First-principles data

1. 4H-SiC (P63mc) with P on 2.78% of the Si sites (1.3×10²¹ cm⁻³), periodic array of neutral dopants, site beside 4 C (quasi-cubic), at the undoped r2SCAN lattice, site symmetry 3m, no spin-orbit coupling: TASK on r2SCAN geometries (remark: not checked against measurements; another form is close in energy, and other methods may prefer it) Fermi level position above the conduction band edge of the undoped host in the rigid-band approximation (RBA) at the same electron count 0.431 eV, Fermi-level DOS of the undoped crystal in the rigid-band approximation (RBA) at the same electron density n 7.2e+21 per eV per cm³
2. hydrogenated amorphous silicon carbonitride (a-SiCN:H, 39 at.% H, Si36N22C28H54 cell), reaction Si-C + CH3OH → Si-OCH3 + H-C of one molecule with one Si-C bond, a single typical 1.9 Å bond between the attacked Si (bound to 1 N, 3 C) and the leaving C (bound to 1 H, 3 Si, angles to the bond 104°, 110°, 121°): transition-state theory on r2SCAN+rVV10 (remark: not checked against measurements; the glass is a bond-switching model; no tunnelling or back reaction) log10 of the pre-exponential factor in s⁻¹ at 25 °C, including the zero-point contribution 12.3, base-10 logarithm of the unimolecular rate constant in s⁻¹ for reaction of the pre-reactive complex at 400 °C -12.4, log10 of the reaction rate per bond in s⁻¹ at 400 °C, in equilibrium with the gas at 1 bar -16.2, log10 of the pre-exponential factor in s⁻¹ at 400 °C, including the zero-point contribution 11.3, base-10 logarithm of the unimolecular rate constant in s⁻¹ for reaction of the pre-reactive complex at 900 °C -2.6, log10 of the reaction rate per bond in s⁻¹ at 900 °C, in equilibrium with the gas at 1 bar -7.7
3. Si2N2O in non-crystalline form, reaction Si-O + HBr → Si-Br + H-O of one molecule with one Si-O bond, attack on Si bonded to 1 O and 3 N, cleaving one typical 1.64 Å bond to O that bridges 2 Si at 126°: r2SCAN+rVV10 (remark: this method missed its lab check on reaction energies; a learned potential made the glass; other bonds change too) Δ_rG at 25 °C and gas partial pressures of 1 bar each 2.08 eV, Δ_rG at 400 °C and gas partial pressures of 1 bar each 2.69 eV, Δ_rG at 900 °C and gas partial pressures of 1 bar each 3.45 eV
4. bare monoclinic HfO2(-111), reaction Hf* + CH3OH(g) → Hf(OCH3)* + H* (on O) at a top Hf atom (originally bonded to 6 O), 1.31 nm² cell: HSE06-D3(BJ)//r2SCAN+rVV10 (remark: not checked against measurements) energy change on ligand uptake -1.72 eV
5. the gas-phase dissociative electron attachment e⁻ + PMe2(OtBu) → PMe(OtBu) + CH3⁻: r2SCAN-D4//ωB97X-D3(BJ) (remark: not checked against measurements) thermodynamic energy threshold E_thr at 0 K 2.88 eV
6. HfCl4 on anatase TiO2(101) with a fluorinated surface of 5.2 terminal F and 5.2 bridging F per nm², 0.86 intact molecules per nm²: r2SCAN+rVV10 q_ads (Bader, net) 0.03 e, adsorbate-induced shift of the vacuum level 0.62 eV
7. SiCl2 on the Si-terminated (10-12) surface of NbSi2: r2SCAN+rVV10//rev-vdW-DF2 (remark: the same calculation in rev-vdW-DF2 missed its lab check) adsorbate binding energy (negative = attractive) -2.34 eV, reaction energy to form it from the gases HCl, SiH4 and H2 -2.26 eV
8. gas-phase dissociative ionization e⁻ + AlH2(OiPr) → AlH(OiPr)⁺ + H + 2 e⁻: ωB97M-V//ωB97X-D3(BJ) (remark: not checked against measurements) thermodynamic energy threshold E_thr at 0 K 10.21 eV
9. gaseous AlBr3(CO), name: tribromo(carbonyl)aluminium: binary-encounter-Bethe (BEB) theory on Hartree-Fock orbitals with an ωB97M-V threshold (remark: not checked against measurements) maximum of the total ionization cross section σ_ion(E) for electron collisions 16.3 Å², peak position of the electron-impact ionization cross section 66 eV
10. gas-phase ligand exchange Pt(MeCp)(CH3)3 + BCl3 → Pt(MeCp)(CH3)2Cl + BCl2CH3: ωB97X-D3(BJ) entropy of activation at 298 K and 1 bar (singlet pathway, from separated reactants) -205.2 J/(mol K), vibrational zero-point component of Δ‡H on the singlet PES referenced to the separated reactants 5.1 kJ mol⁻¹
11. antipolar o-HfO2 (Pbca) with 6.25% Ni cation substitution compensated by 3.12% vacancies on the O sublattice, fully relaxed, single Hf30Ni2O62 SQS: r2SCAN+rVV10 (remark: not checked against measurements) energy referenced to the polar Pca21 structure -12.4 meV per formula unit
12. dried a-SiO2 with strained, exposed Si atoms and 1.4 free OH groups per nm², C atom (in C7H5CoO2; bonded to H, 2 C and Co; one of 5 alike) of reacted CoCp(CO)2 (inserted into a surface Si-O bond), θ = 0.69 nm⁻²: r2SCAN ΔSCF on r2SCAN+rVV10 geometries (remark: its lab check passed, but had no case like this; one small patch, and a learned potential made the glass; the surface is metastable, as it has a lower form; other products may be lower) C 1s core-electron binding energy (CEBE) from the adsorbate-free substrate's vacuum level on a scale anchored to one measured line 291.06 eV